Crystal	Case	Functional	Remark	Result
N vacancy in a stack of monoclinic HfO2(010) between TiN(001) electrodes with 7.5 more O per nm²	in the interfacial atomic layer of the electrode at interface 1, 5 Ti nearest neighbours, areal density 9.4×10¹³ cm⁻²	PBEsol	one site in one model; the defect moves or rebonds away from this site; includes a wider rearrangement of the stack; not checked against measurements	formation energy with the electron reservoir at the electrode Fermi level and N₂ molecules as the atomic reservoir -0.42 eV
Al on Zr's site in a stack of monoclinic ZrO2(010) between TiN(001) electrodes with 5.5 more O per nm²	5.9 Å from the electrode's outer plane at interface 1, in the monoclinic ZrO2, at a site bonded to 7 O, 9.2×10¹³ per cm²	r²SCAN	one site in one model; not checked against measurements	formation energy at the Fermi level of the electrode, with fcc Al and hcp Zr as reservoirs 2.32 eV
interstitial C in a stack of a-Al₂O₃ between Mo(110) electrodes, O-enriched by 6.2 per nm²	at an areal concentration of 8.9 × 10¹³ cm⁻² in the electrode's outer atomic plane at interface 1	PBEsol	one site in one model; not checked against measurements	formation energy at the electrode's Fermi level (against graphite) -0.41 eV
O replacing N in the TiN(001) / a-Al₂O₃ / TiN(001) stack with 5.2 O atoms per nm² in excess	4.3 Å deep in the electrode from interface 1, site with 6 Ti nearest neighbours, areal density 8.6×10¹³ cm⁻²	HSE06	one site in one model; not checked against measurements	E^f at E_F of the metal electrode, vs. O₂ and N₂ molecules -1.50 eV
Mo(110)/monoclinic HfO₂(010)/Mo(110) heterostructure with 5.6 added O atoms per nm² and Mg replacing one Hf atom	in m-HfO₂, 3.2 Å from the outermost atomic plane of the electrode at interface 1, coordinated by 7 O, 9.4×10¹³ cm⁻²	HSE06	one site in one model; a hybrid's energy for a metal is a doubtful reference; not checked against measurements	formation energy at the electrode's Fermi level (against hcp Mg and hcp Hf) 2.35 eV
N_O substitution in the TaN(001)/amorphous HfO₂/TaN(001) sandwich containing 4.8 extra O per nm²	2.1 Å from the outermost atomic plane of the electrode at interface 1, coordinated by 2 Hf and 1 Ta, 8.0×10¹³ cm⁻²	PBEsol	one site in one model; includes a wider rearrangement of the stack; not checked against measurements	E^f at E_F of the metal electrode, vs. N₂ and O₂ molecules 2.90 eV
F_O in orthorhombic Hf₀.₅Zr₀.₅O₂ between TiN(111) electrodes with 5.6 extra O per nm²	1.3 Å from the outermost atomic plane of the electrode at interface 2, coordinated by 3 Ti and 1 Zr, 6.3×10¹³ cm⁻²	r²SCAN	one site in one model; not checked against measurements	E^f at E_F of the metal electrode, vs. F₂ and O₂ molecules 0.98 eV
a W vacancy in a stack of orthorhombic Hf0.5Zr0.5O2 between W(001) electrodes with 6.0 more O per nm²	in the electrode's outer plane at interface 1, at a site bonded to 2 O + 6 W, 7.5×10¹³ per cm²	HSE06	one site in one model; includes another atom's leaving its site; includes a wider rearrangement of the stack; a hybrid's energy for a metal is a doubtful reference; not checked against measurements	formation energy at the electrode's Fermi level (against bcc W) 1.19 eV